S63Sb37 glass by r2SCAN+rVV10 (remark: a learned potential made the glass; its conductivities tend to be high) → Cahill-Pohl minimum thermal conductivity at 300 K 0.34 W/(m K), Cahill-Pohl minimum thermal conductivity at high temperature 0.34 W/(m K), longitudinal speed of sound 2.67 km/s, transverse speed of sound 1.44 km/s
Hf0.71Zr0.15Nb0.14O2.07 glass by r2SCAN with HSE06's shift (remark: a learned potential made the glass) → computed Tauc gap 4.430 eV, refractive index at 633 nm 2.149
As16Se71Sn13 glass by r2SCAN+rVV10 (remark: a learned potential made the glass; this method failed its lab check; its conductivities tend to be low) → Allen-Feldman thermal conductivity (600 K) 0.148 W/(m K)
Al0.72Si0.18Ca0.1O1.54 glass by r2SCAN+rVV10 (remark: a learned potential made the glass) → harmonic heat capacity (100 K) 0.242 J/(g K), harmonic heat capacity (150 K) 0.410 J/(g K), harmonic heat capacity (200 K) 0.554 J/(g K), harmonic heat capacity (250 K) 0.673 J/(g K), harmonic heat capacity (300 K) 0.768 J/(g K), harmonic heat capacity (400 K) 0.901 J/(g K)
non-crystalline Co9Fe80P11 by r2SCAN (remark: a learned potential made the glass) → harmonic heat capacity (100 K) 0.244 J/(g K), harmonic heat capacity (150 K) 0.334 J/(g K), harmonic heat capacity (200 K) 0.382 J/(g K), harmonic heat capacity (250 K) 0.409 J/(g K), harmonic heat capacity (300 K) 0.425 J/(g K), harmonic heat capacity (400 K) 0.443 J/(g K)
As29Ge15S46Te10 glass by r2SCAN (remark: a learned potential made the glass) → static dielectric constant 9.360
La0.1818Si0.1818O0.6364 glass, tantalum incorporated on the lanthanum site, arithmetic mean over sites by HSE06 (remark: this method missed its lab check; a learned potential made the glass) → vertical level above valence band (charge +2 to +1) 5.31 eV, vertical level below conduction band (charge +2 to +1) 0.52 eV, vertical level above valence band (charge +1 to +2) 2.35 eV, vertical level below conduction band (charge +1 to +2) 3.48 eV, vertical level above valence band (charge 0 to +1) 2.49 eV, vertical level below conduction band (charge 0 to +1) 3.35 eV
amorphous Ti50Hf30La20 oxide by r2SCAN+rVV10 (remark: a learned potential made the glass) → harmonic heat capacity (500 K) 0.476 J/(g K), harmonic heat capacity (600 K) 0.492 J/(g K)
amorphous La47Al28Hf25 oxynitride with 44% N by r2SCAN+rVV10 (remark: a learned potential made the glass) → Cahill-Pohl minimum thermal conductivity at 300 K 0.80 W/(m K), Cahill-Pohl minimum thermal conductivity at high temperature 0.87 W/(m K), longitudinal speed of sound 4.69 km/s, transverse speed of sound 2.42 km/s
Ta0.31Ti0.27Zr0.27Y0.15O2.08 glass by r2SCAN+rVV10 (remark: a learned potential made the glass) → Cahill-Pohl minimum thermal conductivity at 300 K 0.97 W/(m K), Cahill-Pohl minimum thermal conductivity at high temperature 1.1 W/(m K), longitudinal speed of sound 5.10 km/s, transverse speed of sound 2.73 km/s
Ga10S35Te55 glass by r2SCAN+rVV10 (remark: a learned potential made the glass) → density 4.788 g/cm³, Young's modulus 21.547 GPa, mean coordination 2.403, mean bond length 2.548 Å, formation energy -0.075 eV/atom
La0.45Hf0.27Si0.2Al0.08O1.735 glass by r2SCAN (remark: a learned potential made the glass) → static dielectric constant 16.685